Calculated properties

tetragonal TaNb2Mo3 (No. 123), (101) surface plane, t_film = 12.1 Å
functional: r2SCAN+SOC
calculated E_gap: 0.00 eV

hexagonal Y3CuAl5 (No. 189), (10-10) surface plane, t_film = 18.1 Å
functional: DFT (r2SCAN)
calculated E_gap: 0.00 eV

AgAu3Al2 (Amm2)
functional: GAM
remark: doubtful: it relaxed to a cell whose proportions differ from the given one's by over 8%
calculated E_gap: 0.00 eV

Sc4AlInSi4 (P4/m)
functional: HSEsol
calculated E_gap: 0.00 eV

trigonal TiPd7Cu4 (No. 164), (10-10) surface plane, t_film = 7.4 Å
functional: hybrid DFT (HSE06)
calculated E_gap: 0.00 eV

rhombohedral Ni2CuAl2 (No. 160), (11-20) surface plane, t_film = 8.0 Å
functional: DFT (PBEsol)
calculated E_gap: 0.00 eV

tetragonal CaZn2Al2 (No. 129), (110) surface plane, t_film = 8.3 Å
functional: DFT (LDA)
calculated E_gap: 0.00 eV

monoclinic MoRu6 (No. 12), (100) surface plane, t_film = 8.4 Å
functional: WC
calculated E_gap: 0.00 eV

tetragonal Ca2Pd2Bi (No. 127)
functional: optB86b-vdW
calculated E_gap: 0.00 eV

orthorhombic V5Sn (No. 65), (100) surface plane, t_film = 8.7 Å
functional: hybrid DFT (HSE06)
calculated E_gap: 0.00 eV

tetragonal Mn4VFeGe2N2 (No. 97)
functional: DFT (PBEsol)
remark: doubtful
calculated E_gap: 0.00 eV

rhombohedral Ru (No. 166), (0001) surface plane, t_film = 4.3 Å
functional: DFT (r2SCAN)
calculated E_gap: 0.00 eV
expt.: bulk Ru (phase not stated): band gap 0 eV (a metal, no gap)

Hägg carbide χ-Fe5C2, (001) surface plane, t_film = 4.9 Å
functional: DFT (PBEsol)
calculated E_gap: 0.00 eV

tetragonal MoFe4 (No. 139), (001) surface plane, t_film = 14.5 Å
functional: DFT (PBEsol)
calculated E_gap: 0.00 eV

tetragonal Ta5W (No. 123), (110) surface plane, t_film = 4.6 Å
functional: hybrid DFT (HSE06)
calculated E_gap: 0.00 eV

monoclinic ScBiS2 (No. 15), (010) surface plane, t_film = 9.1 Å
functional: AM05
calculated E_gap: 0.00 eV